DFT results

Task: estimate the r2SCAN+rVV10 result for platinum (111) surface, bare before adsorption, with 5.0 × 10¹⁴ Br atoms/cm² adsorbed (0.80 nm² surface cell) (remark: from a provisional projection; r2SCAN+rVV10's magnetism here may be an artefact).
Answer: mean Br-Pt ICOHP (added Br bonded to 2 Pt) -1.91 eV and mean Br-Pt bond order ICOBI (added Br bonded to 2 Pt) 0.32